Computed values

compound & space group & system & method & remark & result \\
\hline
tetragonal Ca$_3$Ag$_2$Si & P4/mmm & - & MACE-MPA-0 (machine-learned potential) & without LO-TO splitting & maximum zone-center phonon frequency (no LO-TO splitting) 207 cm-1 \\
monoclinic calcium metaniobate & C2/m & - & HSEsol & - & bulk elastic modulus 108 GPa \\
orthorhombic ordered Mg$_{0.25}$Cd$_{0.75}$S$_{0.5}$Se$_{0.5}$ & Fmm2 & - & LDA & - & electron effective mass 0.11 m_0 \\
Pd2PtCu & P4/mmm & - & HSE06 & - & density of states within about 0.2 eV of the Fermi energy 0.883 states/eV per atom; ⟨v$_F$⟩ 4.004 10⁵ m/s; G$_H$ 48.04 GPa; modulus of elasticity (Hill average) 132.5 GPa; elastic stiffness c11 312.2 GPa; elastic stiffness c12 107.0 GPa \\
tetragonal SrPdGe$_3$ & I4mm & at 5 gigapascals & PBEsol & without LO-TO splitting & maximum zone-center phonon frequency (no LO-TO splitting) 245 cm-1 \\
HfZrCSe & P63mc & - & PET-MAD-S 1.6 (machine-learned potential) & - & V/N 16 Å3/atom \\
hexagonal rubidium hydride & P6$_3$/mmc & - & r²SCAN+D4 & - & static dielectric constant ε$_0$ 7 \\
KRbLaYTe2S2 & P2/m & - & HISS & - & polycrystalline shear wave velocity 2.248 km/s; Debye temperature derived from elastic moduli 229.3 K \\
hexagonal K$_2$HfH$_6$ & P$\bar{6}$2m & under biaxial strain of +1% in the (0001) plane & rSCAN & - & strain-induced change in total energy 0.174 meV/atom; direction-averaged in-plane stress σ$_{ip}$ (positive for tension) 0.935 GPa \\
B19 MoRh & - & - & LDA & - & density of states within about 0.2 eV of the Fermi energy 0.790 states/eV per atom; ⟨v$_F$⟩ 5.065 10⁵ m/s \\
rhombohedral ordered Cd$_{0.75}$Zn$_{0.25}$Se & R3m & - & HSE06 & without LO-TO splitting & maximum zone-center phonon frequency (no LO-TO splitting) 222 cm-1 \\
D022 TaNi$_3$ & - & - & LDA & - & density of states within about 0.2 eV of the Fermi energy 0.370 states/eV per atom; ⟨v$_F$⟩ 4.429 10⁵ m/s \\